Calculations on rhombohedral Cu2Pt3 [R-3m] (under 8 GPa pressure) with DFT-LDA yield a near-Fermi-level density of states (DOS, window half-width ≈ 0.2 eV) of 0.817 states/eV per atom.